Calculated properties

Q: What does TASK give for N on O's site near the interface of Al2O3 on Al0.25Ga0.75N(0001) (2.8 Å into the amorphous Al2O3 from interface 1, the Ga face, (0001), of Al0.25Ga0.75N against Al2O3, at a site bonded to 4 Al) (remark: one site in one model; the glass itself may hold the carrier; includes a wider rearrangement of the stack; its depth differs with its charge; the same calculation in HSE06 missed its lab check)?
A: The transition level above valence band of Al0.25Ga0.75N (+2/+1) is 0.38 eV and the transition level above valence band of Al0.25Ga0.75N (+1/-1) is 0.73 eV.

Task: estimate the HSE06 hybrid DFT result for a •N≡Ga3 dangling bond with an added F, near the interface of SiO2 on polar-face Al0.25Ga0.75N (1.1 Å inside Al0.25Ga0.75N from interface 2, SiO2/Al0.25Ga0.75N on the (000-1) N face) (remark: one site in one model; one charge is only metastable; a lower structure may be missing; the passivant also bonds to other atoms; a nearby site is lower; a lower state of another sort isn't counted; this method missed its lab check).
Answer: transition level above valence band of Al0.25Ga0.75N (+1/0) -0.32 eV